When rhombohedral BaTiH4 in No. 166 is calculated with r2SCAN, the lattice parameter along the a axis is 3.536 Å and the c is 19.56 Å.